Computed values

| crystal | space group | functional | volume [Å³/atom] |
|---|---|---|---|
| Ba<sub>2</sub>BiScO<sub>5</sub> | Cmc2<sub>1</sub> | r2SCAN meta-GGA | 17.0 |